Calculated properties

Calculations on the (1 0 1) surface of Ba8Mg (I4/mmm) (film thickness 9.0 Å) with r2SCAN yield a work function Φ of 2.29 eV.
Calculations on the (11-20) surface of zeta-V4C3 (film thickness 4.3 Å) with N12 yield a work function Φ of 3.65 eV.
Calculations on the (10-10) surface of Fe2Ge (P-62m) (film thickness 17.1 Å) with r2SCAN yield a work function Φ of 4.62 eV.
Calculations on the (10-10) surface of Mo2Zn (P-3m1) (film thickness 19.1 Å) with PBEsol yield a work function Φ of 4.04 eV.
Calculations on the (1 0 0) surface of Ti3Ge (Cmcm) (film thickness 9.0 Å) with HSE12s yield a work function Φ of 2.99 eV.
Calculations on the (100) surface of Pd2Au2Ag3 (C2/m) (8.8 Å film) with PBEsol (remark: doubtful) yield a work function Φ of 4.64 eV.
With HSE06, we obtain for a slab model of the (100) surface of Ti2RuSi2 (slab thickness of about 9 Å, indexed in the ordered cell, Ti atoms nearest the surface replaced with V) a work function Φ of 4.75 eV.
With PBEsol, we obtain for the (1 1 0) surface of Ti3Nb2Ru5 (P2/m) (film thickness 5.6 Å) a work function Φ of 3.89 eV.
Calculations on the (1 1 0) surface of BaZn (Pm-3m) (film thickness 22.6 Å) with vdW-DF-cx yield a work function Φ of 1.02 eV.
Calculations on the (11-20) surface of Ca2RhAl (R3m) (6.3 Å film) with r2SCAN yield a work function Φ of 3.23 eV.
With r2SCAN, we obtain for the (1 0 0) surface of Au4GaSnSb2 (I4/mmm) (film thickness 11.2 Å) a work function Φ of 4.57 eV.
Calculations on the (1 0 1) surface of LaCoSb2 (P4/nmm) (film thickness 4.0 Å) with PBEsol yield a work function Φ of 4.23 eV.
Calculations on the (1 0 0) surface of ScNiAlN (P4/nmm) (film thickness 9.9 Å) with PBEsol yield a work function Φ of 3.68 eV.
Calculations on the (100) surface of Sc3Ir2Cu (Cmmm) (6.8 Å film) with PBEsol yield a work function Φ of 3.79 eV.
With HISS, we obtain for a slab model of the (001) surface of TiTaSn (thickness of about 7 Å, with substitution of the outermost Sn by Pb) a work function Φ of 4.13 eV.
Calculations on the (0 0 1) surface of NbMn4P2 (P4_2/mnm) (film thickness 5.4 Å) with HISS yield a work function Φ of 3.80 eV.
With r2SCAN, we obtain for a slab model of the (100) surface of Sc4SiPS2 (thickness of about 10 Å, with substitution of the outermost Sc by Al) a work function Φ of 4.42 eV.
Calculations on the (1 1 0) surface of NbW2Mo (F-43m) (film thickness 11.2 Å) with r²SCAN+SOC yield a work function Φ of 4.63 eV.
Calculations on the (010) surface of TaNb2W2Mo (Amm2) (6.8 Å film) with r²SCAN+SOC yield a work function Φ of 4.75 eV.
Calculations on the (1 0 0) surface of Ru2Ni3Al5 (Cmmm) (film thickness 6.1 Å) with PBEsol yield a work function Φ of 4.86 eV.
With r2SCAN, we obtain for the (11-20) surface of Zn2InSb2 (P-3m1) (8.6 Å film) a work function Φ of 4.76 eV.
Calculations on the (11-20) surface of NiAs-type titanium monosulfide (film thickness 14.4 Å) with PBEsol yield a work function Φ of 3.74 eV.
With PBEsol+SOC, we obtain for the (110) surface of Zr (Fm-3m) (7.9 Å film) a work function Φ of 3.31 eV. When Zr (P63/mmc) is measured, the work function is 4.21 eV (polycrystal, thermionic).
With r²SCAN+D4, we obtain for the (1 0 0) surface of CaZnGa3 (I-4m2) (film thickness 8.3 Å) a work function Φ of 3.95 eV.
Calculations on a slab model of the (100) surface of TiPd (thickness of about 11 Å, with substitution of the outermost Pd by Ni) with PBEsol yield a work function Φ of 4.09 eV.
Calculations on the (110) surface of RhIr2Te6 (C2/m) (7.9 Å film) with HISS yield a work function Φ of 5.32 eV.
Calculations on the (11-20) surface of Hf4AuGeN2 (P-6m2) (film thickness 8.0 Å) with LDA yield a work function Φ of 3.38 eV.
With HSE06, we obtain for the (1 1 0) surface of Cr5Mn (C2/m) (film thickness 10.6 Å) a work function Φ of 3.89 eV.
With r2SCAN, we obtain for an I_Se center (site 1 of 7) in a sheet of In2Ga6Se7S (1 in every 14 substituted) (remark: doubtful) a work function Φ of 4.42 eV.
Calculations on the (1 0 0) surface of Au8In (C2/m) (film thickness 17.2 Å) with HSE12s (remark: doubtful) yield a work function Φ of 4.80 eV.
Calculations on a (100) film of Ti2Pt (about 8 Å thick, with Rh for the outermost Pt) with r2SCAN yield a work function Φ of 3.59 eV.
With HSE03, we obtain for the (10-10) surface of Sc4PtNi2Au (R-3m) (film thickness 5.3 Å) a work function Φ of 3.35 eV.